Simulation summary

Cu
functional: TPSS
bulk elastic modulus: 168 GPa
expt.: bulk modulus 140 GPa (cold-drawn)

Li2MnTa3O8 (#160), +2% strain applied along the [0001] axis
functional: rSCAN
calculated energy gap: 0.00 eV